Computed values

amorphous gallium zinc oxide with an atomic Ga:Zn ratio of 1:1, Zn atom (neighbours O at 1.91, 2.00 and 2.12 Å; H at 1.58 Å; nearest metal Zn at 2.92 Å; 1.58 Å from the defect) at an O vacancy with one H 2.2 Å away (charge -1; as H on metal; the missing O was bonded to 1 Ga and 3 Zn; the metals nearest to the vacant site are Zn at 1.5 Å, Zn at 1.9 Å, Zn at 2.1 Å, Ga at 2.3 Å and Ga at 3.4 Å) / HSE06 ΔSCF on r²SCAN geometries (remark: not checked against measurements; a learned potential made the glass; the structure isn't a minimum in HSE06; metals trap two of the electrons; without the cell's charged background, about 0.2 eV higher per unit of positive charge) / Zn 2p BE shift vs. mean Zn BE of the defect-free film: -0.21 eV
amorphous indium zinc oxide with an atomic In:Zn ratio of 1:3, Zn atom (neighbours O at 1.95, 1.99, 2.04 and 2.07 Å; nearest metal Zn at 2.81 Å; 2.44 Å from the defect) at interstitial H (charge +1; as a hydroxyl; nearest metals Zn at 2.4 Å, Zn at 2.4 Å, Zn at 2.5 Å, Zn at 2.5 Å and In at 3.0 Å) / LAK ΔSCF on r²SCAN geometries (remark: not checked against measurements; a learned potential made the glass; includes a lasting rearrangement of the glass; without the cell's charged background, about 0.2 eV higher per unit of positive charge) / Zn 2p BE shift vs. mean Zn BE of the defect-free film: 0.13 eV
amorphous In-Ga-Zn oxide (In:Ga:Zn = 1:3:6), Zn atom (with a share of the trapped electrons; neighbours O at 1.97, 2.09 and 2.21 Å; nearest metal Ga at 2.55 Å; 1.3 Å from the defect) at an O vacancy with one H 2.5 Å away (charge -1; as H on metal; the missing O was bonded to 1 Ga and 2 Zn; the metals nearest to the vacant site are Zn at 1.3 Å, Ga at 1.7 Å, Ga at 2.8 Å, Zn at 2.9 Å and Zn at 3.4 Å) / LAK ΔSCF on r²SCAN geometries (remark: not checked against measurements; a learned potential made the glass; metals trap two of the electrons, and in HSE06 such forms are almost never as stable as charge +1; without the cell's charged background, about 0.2 eV higher per unit of positive charge) / Zn 2p BE shift vs. mean Zn BE of the defect-free film: 0.03 eV